DFT results

According to rev-vdW-DF2, an antiparallel bilayer of GaSe-type AlSe midway between AbbA BaaB and AbbA CbbC stacking (anion positions in capital letters, lowest atomic plane first) (remark: not checked against measurements; sensitive to the choice of valence shells) has a stacking energy relative to AbbA BaaB of 12.72 meV per unit cell and a vertical distance between the nearest atomic planes of adjacent layers of 3.380 angstrom.

According to HSE06-D3(BJ) on r2SCAN+rVV10 geometries, a bilayer of GaSe-type In2SSe (S-In-In-Se from the bottom) in AbbA CbbC stacking (sites lettered from the bottom, anions in capitals) (remark: not checked against measurements; sensitive to the layer spacing, which this method didn't relax) has a stacking energy relative to AbbA BaaB of -5.70 meV per unit cell.